Computed values

Task: estimate the harmonic transition-state theory on optB88-vdW//rev-vdW-DF2 result for (CH₃)₃CNH₂* dissociation to (CH₃)₃CNH* and H* on the Mo(110) surface with 2.3 preadsorbed EtCp ligands per nm² (1.75 nm² cell) (remark: the same calculation in rev-vdW-DF2 missed its lab check on clean surfaces' barriers; may be too fast, as any rise to the separated fragments isn't counted).
Answer: log10 k_f(200 °C) in s⁻¹ 6.1, log10 k_f(300 °C) in s⁻¹ 7.2 and log10 k_f(400 °C) in s⁻¹ 8.1

Q: What does harmonic transition-state theory on r2SCAN+rVV10//rev-vdW-DF2 give for transfer of the cyclic CH₂CHCHCHCHCH ligand from adsorbed Ru(cyclo[CH₂CHCHCHCHCH])(CO)₃ to the Ru(101̄1) surface, giving Ru(CO)₃* and cyclo[CH₂CHCHCHCHCH]* (remark: the same calculation in rev-vdW-DF2 missed its lab check on barriers; an adsorbate's ring lies on the surface, and has nearly left its metal; the barrier may be too low, as DFT didn't follow the whole path; the barrier may be far too high, as the path may not begin at the reactant's lowest pose)?
A: The log10 k_f(200 °C) in s⁻¹ is 7.0, the log10 k_f(300 °C) in s⁻¹ is 8.1 and the log10 k_f(400 °C) in s⁻¹ is 8.9.

Task: estimate the harmonic transition-state theory on optB88-vdW//rev-vdW-DF2 result for CH₃CH₂OH* dissociation to CH₂CH₂OH* + H* on CO/Ir(111) with 7.8 CO species/nm² (1.03 nm² cell) (remark: the same calculation in rev-vdW-DF2 missed its lab check on clean surfaces' barriers; the layer rearranges into a higher form than its reference, and a lower one may exist; the barrier may be too high, as the path starts above the reactants' lowest state).
Answer: log10 k_f(200 °C) in s⁻¹ -1.0, log10 k_f(300 °C) in s⁻¹ 1.3, log10 k_f(400 °C) in s⁻¹ 2.8 and log10(k_rev/s⁻¹) at 300 °C, per site at unit coverages 6.2

Q: What does harmonic transition-state theory on RPBE//rev-vdW-DF2 give for the dissociation of adsorbed H₂ into 2 H adatoms on Rh(111) with NH preadsorbed at 7.9 nm⁻² (1.01 nm² cell) (remark: the layer rearranges into a higher form than its reference, and a lower one may exist)?
A: The log10 k_f(200 °C) in s⁻¹ is 4.6, the log10 k_f(300 °C) in s⁻¹ is 5.8, the log10 k_f(400 °C) in s⁻¹ is 6.6, the log10(k_rev/s⁻¹) at 300 °C, per site at unit coverages is 10.7 and the log10 γ (reaction probability per gas-phase collision with the surface, no blocking by the layer, 300 °C) is -7.9.